Calculated properties

[r2SCAN] tetragonal La5AgS8(100) surface (I-4, No. 82): E_surf = 0.8 J m⁻²
[r2SCAN] orthorhombic TiVN(110) surface (Pmn2_1, No. 31): E_surf = 2.5 J m⁻²